Cu diffusion along the coincidence interface of Ru(0001) with Al-terminated α-Al2O3(0001), 3:1 lattice match, 30° rotation, strains of -1.6% and -1.6% in Al2O3 | DFT (PBEsol) (remark: the same calculation in r2SCAN missed its lab check; an idealized interface; the cell's two interfaces act on each other across the thin layer) | vacancy-mediated migration barrier of substitutional Cu on Ru sites along [2-1-10], as an Cu–vacancy pair 2.30 eV | vacancy-mediated migration barrier of substitutional Cu on Ru sites along [01-10], as an Cu–vacancy pair 2.30 eV | E_m^[2-1-10] (Cu interstitial/interstitialcy) 1.30 eV | E_m^[01-10] (Cu interstitial/interstitialcy) 1.30 eV